Calculated properties

| compound | symmetry | functional | remark | effective mass of electrons [m_e] |
|---|---|---|---|---|
| TaGa2AsO8 | #65 | DFT (r2SCAN) | - | 0.60 |
| KAgPtF6 | P312 | rev-vdW-DF2 | doubtful | 4.42 |
| ZrBa2Li2Se5 | #12 | DFT (r2SCAN) | - | 0.52 |
| Zn2OS | #122 | HISS | - | 0.23 |
| Mg3GeN3 | R-3 | hybrid DFT (HSE06) | - | 1.01 |
| InGa3Sb4 | R3m | TASK | doubtful: the gap is so narrow that the bands may be inverted | 0.02 |
| BiSb3Ge2O10 | #1 | DFT-PBEsol | - | 0.58 |
| ZrRuAl2 | F-43m | GLLB-SC | - | 1.36 |
| Mg2CdZnS4 | P-42m | TASK | - | 0.28 |
| scandium aluminate (ScAlO3) | #31 | HLE17 | doubtful | 3.23 |
| InKF2Cl2 | #123 | DFT (r2SCAN) | - | 0.41 |
| AuZnKSe2 | #67 | hybrid DFT (HSE06) | - | 0.33 |
| AlGa2BN4 | #111 | DFT (LDA) | - | 0.33 |
| K2LuInO4 | P2/m | DFT-PBEsol | - | 0.32 |
| GaInS2 | #5 | DFT-PBEsol | - | 0.38 |
| AlSc3GeO8 | #8 | DFT (r2SCAN) | doubtful | 0.90 |
| In4ZnCdO8 | #160 | DFT (LDA) | - | 0.15 |
| Tl2KRbBr2Cl2 | #10 | r²SCAN+SOC | - | 0.53 |
| Cd2ZnBeS2Se2 | #6 | DFT (r2SCAN) | - | 0.18 |
| GaInTe5 | #82 | DFT (LDA) | doubtful | 0.17 |
| BeLi2Cl4 | I-42m | hybrid DFT (HSE06) | - | 0.49 |
| YTeF | #186 | DFT-PBEsol | - | 1.02 |
| CsBrF2 | #166 | DFT (LDA) | - | 1.27 |
| tribarium silicate (Ba3SiO5) | #215 | r²SCAN+D4 | - | 0.43 |
| Al2Cu2SeS3 | #5 | optB88-vdW+U | - | 0.22 |
| CaRbH2F | #123 | r²SCAN+D4 | - | 0.50 |
| Tl4H4Te3Se | P1 | N12 | - | 0.21 |
| Al5As4Sb | #119 | DFT-PBEsol | - | 0.34 |
| Al2GaAs3 | R3 | rev-vdW-DF2 | - | 0.10 |
| CdZnO4 | #14 | DFT-PBEsol | doubtful | 1.35 |
| Ga3In3As2P4 | #25 | DFT-PBEsol | - | 0.05 |
| Mg2BaS3 | #164 | vdW-DF-cx | - | 0.47 |